amorphous Si3N4 with 4.3 NH2/nm² and 4.3 NH/nm² vs amorphous SiO2 with 4.1 OH/nm², initial uptake of Hf(NO3)4 with no inhibitor, precursor partial pressure 10 Pa by transition-state theory on r²SCAN+rVV10 (no better than guessing on published processes) (remark: this method missed its lab check on sticking probabilities; first steps on ideal surfaces, not a film's selectivity; one patch of a glass that a learned potential made; the limits are for a further step that takes 1 s or no time; the slab has a lower form; this approach missed its lab check on selectivity; uptake on Si3N4 may be too high) => lower bound on log₁₀(r_Si3N4/r_SiO2) at 150 °C 0.0, log10 of the Si3N4/SiO2 uptake rate ratio, upper limit, at 150 °C 1.8